DFT results

monoclinic ordered Zr0.5Hf0.5Si (space group P2_1/m, #11) by r2SCAN → mean atomic volume 17 Å³ per atom
trigonal MnRu2Co (space group P3m1, #156) by PBEsol → mean atomic volume 12 Å³ per atom
orthorhombic CsRbSiBrI5 (space group Imm2, #44) by PBE (remark: doubtful) → direction-averaged hole mass m_h (harmonic mean) 0.904 mₑ
monoclinic ordered HgSe0.5Te0.5 (space group P2, #3) by PBEsol → mass per unit volume 9.140 g cm⁻³, mean NN distance 2.640 angstrom, cell length a 7.647 angstrom, unit-cell edge length b 4.384 angstrom, cell length c 9.881 angstrom, conventional unit cell angle β 90.24 degrees